DFT-r2SCAN run on MnCoGa₂ (P4/mmm) finished: interband ε2 at 3 eV = 13, interband ε2 at 5 eV = 10
r²SCAN+U+rVV10 run on Cu₂CrCl₆ (P-1) finished: closest Cr–Cl contact distance = 2.34 Å, closest Cu–Cl contact distance = 2.37 Å
r²SCAN+rVV10 run on Sr₃ScAs₃ (Pnma) finished: mean Bader basin volume V_Bader of Sr = 20.8 Å³, mean Bader basin volume V_Bader of Sc = 12.9 Å³, mean Bader basin volume V_Bader of As = 43.7 Å³
r²SCAN+rVV10 run on CsRbAgSb (Ama2) finished: enthalpy of formation = -0.48 eV atom⁻¹
DFT-r2SCAN run on Mg₂ZnSi (Amm2) finished: interband ε2 at 0.5 eV = 14, interband ε2 at 0.75 eV = 10, interband ε2 at 1 eV = 9.2, interband ε2 at 1.25 eV = 7.9, interband ε2 at 1.5 eV = 8.4, interband ε2 at 2 eV = 21
r²SCAN+U run on Sr₁₂Fe₈O₂₇ (P-1) finished: computed full band gap of the gapped spin channel = 1.49 eV
DFT-r2SCAN run on AcPd₂F₈ (Immm) finished: mean Bader basin volume V_Bader of Pd = 13.2 Å³, mean Bader basin volume V_Bader of Ac = 20.7 Å³, mean Bader basin volume V_Bader of F = 14.1 Å³
DFT-r2SCAN run on CaMg₂Al₆O₁₂ (P-6) finished: energy separation ΔE to the next valence band = 0.00 eV
r²SCAN+rVV10 run on Tl4ScCl7 (C2/m) finished: Tl 6s orbital occupancy per atom = 1.9, centroid of the occupied Tl 6s PDOS (E_VBM = 0) = -3.16 eV, Tl 6p orbital occupancy per atom = 0.8, Sc 3d orbital occupancy per atom = 1.5, Cl 3p orbital occupancy per atom = 5.4, centroid of the occupied Cl 3p PDOS (E_VBM = 0) = -2.17 eV
r²SCAN shifted to the HSE06 gap run on Na2SrAl4Si4O16 (Iba2) finished: refractive index in the long-wavelength limit = 1.55, electronic dielectric constant = 2.39, refractive index at 589 nm = 1.56, long-wavelength birefringence = 0.005, 589 nm birefringence = 0.005, Abbe coefficient = 76 [lab value: refractive index 1.563 (stronalsite, at 589 nm, least principal value)]
DFT-r2SCAN run on WN (Pnma) finished: intensity reflection coefficient at 450 nm = 50 %, intensity reflection coefficient at 550 nm = 55 %, intensity reflection coefficient at 633 nm = 60 %, intensity reflection coefficient at 650 nm = 60 %
DFT-HSE06 run on Na₃YI₆ (C2) finished: computed minimum direct band gap = 4.31 eV, computed Eg^SOC = 3.89 eV, computed min. direct gap (incl. SOC) = 4.12 eV